Te0.58As0.36Ga0.06 glass by r2SCAN (remark: a learned potential made the glass) → static dielectric constant 28.912
SiNH glass (atomic ratio Si:N:H = 52:20:28, 2.289 g/cc) by r2SCAN (remark: a learned potential made the glass) → static dielectric constant 10.914
Se-Ge-Te glass (25 at.% Ge and 25 at.% Te, balance Se) by r2SCAN+rVV10 (remark: a learned potential made the glass) → static dielectric constant 12.3
Te0.59Ge0.36Sn0.05 glass by r2SCAN (remark: a learned potential made the glass) → static dielectric constant 32.038
amorphous Hf56La23Al21 oxide by r2SCAN (remark: a learned potential made the glass) → static dielectric constant 18.388
amorphous Si–B–O–N (22.7 at.% Si, 15.8 at.% B, 46.1 at.% O and 15.4 at.% N) by r2SCAN (remark: a learned potential made the glass) → static dielectric constant 4.458
Ta0.57Ti0.43O2.29 glass by r2SCAN (remark: a learned potential made the glass) → static dielectric constant 23.537
amorphous As22Si16Se62 by r2SCAN (remark: a learned potential made the glass) → static dielectric constant 7.946
Zn0.47In0.29Sn0.17Ga0.07O1.35 glass by r2SCAN (remark: a learned potential made the glass) → static dielectric constant 13.998
Te0.49Se0.39Ge0.12 glass by r2SCAN (remark: a learned potential made the glass) → static dielectric constant 22.348
Al0.47Hf0.27Y0.2Sc0.06O1.64 glass by r2SCAN (remark: a learned potential made the glass) → static dielectric constant 15.719
Ta0.69La0.31O2.19 glass by r2SCAN (remark: a learned potential made the glass) → static dielectric constant 18.866
Y0.62Sc0.38Ox glass by r2SCAN (remark: a learned potential made the glass) → static dielectric constant 18.528
amorphous In35Sn33Zn32 oxide by r2SCAN (remark: a learned potential made the glass) → static dielectric constant 14.941
Hf0.42Zr0.3Ti0.28Ox glass by r2SCAN (remark: a learned potential made the glass) → static dielectric constant 24.927
Ta0.76Ba0.24Ox glass by r2SCAN (remark: a learned potential made the glass) → static dielectric constant 18.861